Computed values

Task: estimate the optB86b-vdW result for the Co-Cu-Al compound CoCu4Al2 [I4mm].
Answer: net spin moment 0.21 Bohr magnetons per atom